DFT results

Compound  Theory  Remark  Result
Ta(CH3O)2* + CH3O* formation from Ta(CH3O)3* on the (10-11) plane of ε-TaN with a terminating N layer  rev-vdW-DF2  -  r(Ta···O) of the scissile bond in the transition structure 3.00 angstrom; absolute value of the transition-state imaginary frequency, frozen slab 115 cm^-1; net adsorbate charge at the transition state from Bader analysis 0.05 e; zero-point energy correction to the forward activation energy 0.00 eV
reaction TaCp(CO)* → Ta(Cp)* + CO* on Al-terminated Al3Ta(110)  rev-vdW-DF2  a much lower path may exist; an earlier saddle may be higher  r(Ta···O) of the scissile bond in the transition structure 2.76 angstrom; absolute value of the transition-state imaginary frequency, frozen slab 102 cm^-1; net adsorbate charge at the transition state from Bader analysis -1.66 e; zero-point energy correction to the forward activation energy -0.03 eV
surface reaction Ta(CH3O)* + H* → Ta* + CH3OH* on the Si-terminated TaSi2(10-12) surface  rev-vdW-DF2  the saddle is only one stage's, and another may be higher; DFT didn't follow the whole path  r(Ta···O) of the scissile bond in the transition structure 3.22 angstrom; length of the forming O-H bond in the transition state 0.98 angstrom; absolute value of the transition-state imaginary frequency, frozen slab 26 cm^-1; net adsorbate charge at the transition state from Bader analysis 0.63 e; zero-point energy correction to the forward activation energy 0.11 eV